{"compound": "Ca6Ir6AlGa2", "space_group": "Immm", "method": "GGA-PBEsol", "density of states within about 0.4 eV of the Fermi level [states/eV per atom]": 0.484, "energy of mixing from Ca2Ir2Ga and Ca2Ir2Al in the Immm structure [meV/atom]": -0.151}
{"compound": "Ba2CuGa3Al4", "space_group": "C222", "method": "HSEsol", "density of states within about 0.4 eV of the Fermi level [states/eV per atom]": 0.290}